* bare Ru(0001) surface, reaction [C4H9S]* + Ru(PhEt)(Et-chd) → [C4H9S]Ru(PhEt)* + Et-chd (Ru(PhEt)(Et-chd) = (1-ethyl-1,4-cyclohexadiene)(ethylbenzene)ruthenium) at a full inhibitor layer of butanethiol (bound by BuSH → C4H9S* + ½ H2; 5.7 per nm²), less one molecule per cell,, 1.57 nm² slab cell, gas phase at 10 Pa: transition-state theory on rev-vdW-DF2//r²SCAN+rVV10 (remark: not checked against measurements; a structure isn't fully relaxed; from a constrained structure, not a true saddle; its electronic state is in doubt; with estimated vibrations) log10 of the rate constant of the reaction from the adsorbed state in s⁻¹ (250 °C) -37.1